formula; space group; functional; remark; heat of formation [eV per atom]
orthorhombic Ga2Ir; Immm; HSE06; -; -0.46
monoclinic V2CGe; C2/m; SevenNet-0 (machine-learned potential); doubtful; -0.55
tetragonal ZnLi2F4; I4/mmm; r2SCAN; -; -2.72
NbVRu2; P4/mmm; r2SCAN; -; -0.22
tetragonal AuCu2AsSe4; I-42m; rev-vdW-DF2; doubtful: it includes the strain energy of another functional's geometry; -0.04
SrW2Si2C; P4/mmm; rVV10; -; -0.17
tetragonal Cu5Ag; P4/mmm; r²SCAN+SOC; -; 0.06
CdSn4S5; I4; HSE06; doubtful: it includes the strain energy of another functional's geometry; -0.37